We ran r²SCAN + spin-orbit coupling on CB electrons in barium platinum hydride Ba$_{2}$PtH$_{6}$ (Cmce) and found that its S (600 K, doping 1e+18 cm⁻³) is -640 uV/K, its S (600 K, doping 1e+19 cm⁻³) is -442 uV/K, its S (600 K, doping 1e+20 cm⁻³) is -252 uV/K and its S (600 K, doping 1e+21 cm⁻³) is -104 uV/K. We ran HSE06 + spin-orbit coupling on electrons in KY(BH4)4 (Cmcm) and found that its S (600 K, doping 1e+18 cm⁻³) is -669 uV/K, its S (600 K, doping 1e+19 cm⁻³) is -471 uV/K, its S (600 K, doping 1e+20 cm⁻³) is -276 uV/K and its S (600 K, doping 1e+21 cm⁻³) is -102 uV/K.